DFT results

Compound  Symmetry  System  Functional  Surface energy [J/m2]
(11-20) ScSbSe3 surface  R3m, #160  -  r2SCAN+rVV10  0.72
Hf4GaP (hafnium gallium phosphide)  P4/mcc, #124  (221)-oriented surface  r2SCAN+rVV10  2.51
(211) intermetallic Na3Sn surface  I4/mmm, #139  -  DFT (r2SCAN)  0.34
LaPd3Pt2  Cmmm  (221) surface  DFT (r2SCAN)  1.53
Mg15CrS16 (magnesium chromium sulfide)  I4/mmm, #139  (100)-oriented surface  DFT (r2SCAN)  0.50
(0001) rhombohedral bismuth telluride surface  -  -  r2SCAN+D4  0.13
(01-12) CuGeAsTe surface  R3m, #160  -  DFT (r2SCAN)  0.33
(112) ordered Mg0.5Zn0.5S surface  P-4m2, #115  -  DFT (r2SCAN)  0.60
(101) Sb2Se2S surface  Pnma, #62  -  r2SCAN+rVV10  0.30
Nb6Si5 (niobium silicide)  Ibam, #72  (170)-oriented surface  DFT (r2SCAN)  2.27
La3YO6 (lanthanum yttrium oxide)  Ia-3, #206  (111)-oriented surface  DFT (r2SCAN)  0.78
(310) Mg3Te2Se surface  Cmc21, #36  -  r2SCAN+rVV10  0.48